Simulation summary

Si(111) with a full layer of H, one on each top Si atom, etch step (*Si)SiCl3 + HF(g) → *SiH + SiCl3F(g) (HF breaking the last Si-Si back bond), simulation cell with a 1.15 nm² cross-section parallel to the surface by r2SCAN+rVV10 (remark: not checked against measurements) -> adsorption energy E_ads prior to reaction, with negative values for exothermic adsorption -0.22 eV, ΔE_r from isolated reactants to desorbed products -1.06 eV, energy of the adsorbed product state with respect to the separated reactants -1.21 eV, energy change on desorption of the gaseous product 0.15 eV
α-cristobalite SiO₂(101) with 4.9 Q3 silanols (single Si-OH) per nm², reaction O-SiMe3* + BCl3 → O-BCl2* + SiMe3Cl (inhibitor's displacement; following O-H* + SiMe3(NMe2) → O-SiMe3* + HNMe2; the grafted Si is bonded to one O of the surface), cell cross-section 1.63 nm² parallel to the surface by RPBE//r2SCAN+rVV10 (remark: not checked against measurements) -> E_ads of the unreacted molecule (negative = bound) 0.36 eV, reaction energy after desorption of the gaseous product, relative to the separated reactants -0.42 eV, pre-desorption reaction energy, from separated reactants to adsorbed products -0.14 eV, ΔE_des of the gaseous product -0.28 eV